First-principles data

AlCoAg14 (space group Cmmm) / r2SCAN / mean density of states in a window of roughly ±0.4 eV centred on E_F: 0.364 states/eV per atom / spin polarisation near the Fermi level: -31.24 % / highest spin moment of any atom: 1.967 μB
orthorhombic CaO4Ti2 (space group Cmcm, orthorhombic), (001)-plane biaxial strain: -0.5% / PBEsol / mean density of states in a window of roughly ±0.4 eV centred on E_F: 0.418 states/eV per atom / E_strain: 0.663 meV atom⁻¹ / mean in-plane stress (negative in compression): -1.762 GPa
tetragonal BiSbU (space group P4/nmm, tetragonal), (001)-plane biaxial strain: +1.2% / LDA / mean density of states in a window of roughly ±0.4 eV centred on E_F: 2.373 states/eV per atom / highest spin moment of any atom: 1.962 μB
TiNiAl6 (space group C2), -0.8% uniaxial strain along [100] / r2SCAN / mean density of states in a window of roughly ±0.4 eV centred on E_F: 0.381 states/eV per atom / E_strain: 0.502 meV atom⁻¹ / uniaxial stress (tension positive): -1.397 GPa
monoclinic Co2Pd2Pt3 (space group C2/m, monoclinic), ferromagnetic order / optB88-vdW / mean density of states in a window of roughly ±0.4 eV centred on E_F: 1.188 states/eV per atom / spin polarisation near the Fermi level: -38.84 % / highest spin moment of any atom: 1.941 μB
tetragonal Al5Co2Ni2Pt (space group P4mm, tetragonal), P4mm site ordering, fraction of unlike pairs = 9% / PBEsol / mean density of states in a window of roughly ±0.4 eV centred on E_F: 0.477 states/eV per atom
rhombohedral CaO8Pd4 (space group R-3m, rhombohedral), in the CaNi4O8 lattice / MS0 / mean density of states in a window of roughly ±0.4 eV centred on E_F: 0.823 states/eV per atom
triclinic ClRuTe (space group P1, triclinic) / N12 / mean density of states in a window of roughly ±0.4 eV centred on E_F: 0.512 states/eV per atom